First-principles data

## MgTaV2O6 in P1
r²SCAN+U results
rate of change of the band gap with pressure: -2.8 meV/GPa
calculated volume deformation potential of the band gap aV: 0.50 eV
calculated direct-gap volume deformation potential aV: 0.48 eV
volume dependence of the magnetic moment, ∂ln m/∂ln V: 0.27
bulk modulus −V(∂P/∂V): 177 GPa

## CaFe2(SeO3)4 in P1
r²SCAN+U results
rate of change of the band gap with pressure: 10.8 meV/GPa
calculated volume deformation potential of the band gap aV: -0.61 eV
calculated direct-gap volume deformation potential aV: -0.56 eV
volume dependence of the magnetic moment, ∂ln m/∂ln V: 0.00
bulk modulus −V(∂P/∂V): 56.3 GPa

## Ag4I3Br in I-42m
r²SCAN+rVV10 results
rate of change of the band gap with pressure: -10.5 meV/GPa
calculated volume deformation potential of the band gap aV: 0.35 eV
calculated direct-gap volume deformation potential aV: 0.35 eV
bulk modulus −V(∂P/∂V): 33.1 GPa

## AgCuMgF6 in P-31c
r2SCAN results
rate of change of the band gap with pressure: -30.5 meV/GPa
calculated volume deformation potential of the band gap aV: 1.88 eV
calculated direct-gap volume deformation potential aV: 1.88 eV
volume dependence of the magnetic moment, ∂ln m/∂ln V: 0.75
bulk modulus −V(∂P/∂V): 61.8 GPa

## Mg6CoMnO8 in P4/mmm
r²SCAN+U results
rate of change of the band gap with pressure: -20.1 meV/GPa
calculated volume deformation potential of the band gap aV: 3.40 eV
volume dependence of the magnetic moment, ∂ln m/∂ln V: 0.12
bulk modulus −V(∂P/∂V): 169 GPa

## Si(PO4)(OH) in C2/c
r2SCAN results
rate of change of the band gap with pressure: 73.7 meV/GPa
calculated volume deformation potential of the band gap aV: -8.90 eV
calculated direct-gap volume deformation potential aV: -9.60 eV
bulk modulus −V(∂P/∂V): 121 GPa

## ordered Sr0.5Ca0.5Al2O4 in Imm2
r2SCAN results
rate of change of the band gap with pressure: 57.1 meV/GPa
calculated volume deformation potential of the band gap aV: -5.49 eV
calculated direct-gap volume deformation potential aV: -5.25 eV
bulk modulus −V(∂P/∂V): 96.1 GPa

## ordered Sr0.5Ca0.5P in P-62m
r²SCAN+rVV10 results
rate of change of the band gap with pressure: 1.4 meV/GPa
calculated volume deformation potential of the band gap aV: -0.08 eV
calculated direct-gap volume deformation potential aV: 0.34 eV
bulk modulus −V(∂P/∂V): 53.9 GPa

## ZnInGaSe2S2 in P1
r2SCAN results
rate of change of the band gap with pressure: 71.6 meV/GPa
calculated volume deformation potential of the band gap aV: -2.95 eV
calculated direct-gap volume deformation potential aV: -2.95 eV
bulk modulus −V(∂P/∂V): 41.2 GPa

## Rb2S2O3·H2O in C2/m
r2SCAN results
rate of change of the band gap with pressure: 168 meV/GPa
calculated volume deformation potential of the band gap aV: -3.10 eV
calculated direct-gap volume deformation potential aV: -3.26 eV
bulk modulus −V(∂P/∂V): 18.4 GPa

## AgCd2GaSe2S2 in Cm
r²SCAN+rVV10 results
rate of change of the band gap with pressure: 27.7 meV/GPa
calculated volume deformation potential of the band gap aV: -1.43 eV
calculated direct-gap volume deformation potential aV: -1.43 eV
bulk modulus −V(∂P/∂V): 51.8 GPa

## LiVSi2O6 clinopyroxene in C2/c
r²SCAN+U results
rate of change of the band gap with pressure: 4.7 meV/GPa
calculated volume deformation potential of the band gap aV: -0.62 eV
calculated direct-gap volume deformation potential aV: -0.53 eV
volume dependence of the magnetic moment, ∂ln m/∂ln V: 0.18
bulk modulus −V(∂P/∂V): 131 GPa

## YNbO2(TeO3)2 in Cmce
r2SCAN results
rate of change of the band gap with pressure: 26.6 meV/GPa
calculated volume deformation potential of the band gap aV: -1.80 eV
calculated direct-gap volume deformation potential aV: -2.52 eV
bulk modulus −V(∂P/∂V): 67.5 GPa

## cesium superoxide (CsO2) in C2/m
r2SCAN results
rate of change of the band gap with pressure: -51.2 meV/GPa
calculated volume deformation potential of the band gap aV: 1.02 eV
calculated direct-gap volume deformation potential aV: 0.18 eV
volume dependence of the magnetic moment, ∂ln m/∂ln V: 0.04
bulk modulus −V(∂P/∂V): 20.0 GPa

## Mg2HfPt in F-43m
r2SCAN results
rate of change of the band gap with pressure: 18.8 meV/GPa
calculated volume deformation potential of the band gap aV: -2.17 eV
calculated direct-gap volume deformation potential aV: -1.42 eV
bulk modulus −V(∂P/∂V): 115 GPa

## SrCo3O6 in C2/m
r²SCAN+U results
rate of change of the band gap with pressure: -18.9 meV/GPa
calculated volume deformation potential of the band gap aV: 2.24 eV
calculated direct-gap volume deformation potential aV: 2.02 eV
volume dependence of the magnetic moment, ∂ln m/∂ln V: 2.14
bulk modulus −V(∂P/∂V): 119 GPa

## cesium magnesium phosphate (CsMgPO4) in Pnma
r2SCAN results
rate of change of the band gap with pressure: 159 meV/GPa
calculated volume deformation potential of the band gap aV: -5.53 eV
calculated direct-gap volume deformation potential aV: -5.53 eV
bulk modulus −V(∂P/∂V): 34.8 GPa

## alpha-copper pyroarsenate
r2SCAN results
rate of change of the band gap with pressure: -42.8 meV/GPa
calculated volume deformation potential of the band gap aV: 2.58 eV
calculated direct-gap volume deformation potential aV: 2.60 eV
volume dependence of the magnetic moment, ∂ln m/∂ln V: -0.07
bulk modulus −V(∂P/∂V): 60.2 GPa

## CaGeSeO6 in P-31c
r2SCAN results
rate of change of the band gap with pressure: 50.7 meV/GPa
calculated volume deformation potential of the band gap aV: -5.97 eV
calculated direct-gap volume deformation potential aV: -6.04 eV
bulk modulus −V(∂P/∂V): 118 GPa

## InSnVF6 in P1
r²SCAN+U+rVV10 results
rate of change of the band gap with pressure: -45.5 meV/GPa
calculated volume deformation potential of the band gap aV: 1.01 eV
calculated direct-gap volume deformation potential aV: 0.90 eV
volume dependence of the magnetic moment, ∂ln m/∂ln V: 0.00
bulk modulus −V(∂P/∂V): 22.2 GPa

## beta-bismuth niobate
r2SCAN results
rate of change of the band gap with pressure: -41.1 meV/GPa
calculated volume deformation potential of the band gap aV: 3.52 eV
calculated direct-gap volume deformation potential aV: 3.43 eV
bulk modulus −V(∂P/∂V): 85.7 GPa

## potassium erbium tungstate (KErW2O8) in C2/c
r2SCAN results
remark: 4f levels left out
rate of change of the band gap with pressure: 3.4 meV/GPa
calculated volume deformation potential of the band gap aV: -0.36 eV
calculated direct-gap volume deformation potential aV: 0.29 eV
bulk modulus −V(∂P/∂V): 105 GPa

## Sr3Ca2(PO4)3F in P1
r2SCAN results
rate of change of the band gap with pressure: 64.7 meV/GPa
calculated volume deformation potential of the band gap aV: -5.43 eV
calculated direct-gap volume deformation potential aV: -5.43 eV
bulk modulus −V(∂P/∂V): 83.9 GPa

## Fe2TeO6 in P42/mnm
r²SCAN+U results
rate of change of the band gap with pressure: 18.8 meV/GPa
calculated volume deformation potential of the band gap aV: -3.77 eV
calculated direct-gap volume deformation potential aV: -2.89 eV
volume dependence of the magnetic moment, ∂ln m/∂ln V: 0.09
bulk modulus −V(∂P/∂V): 201 GPa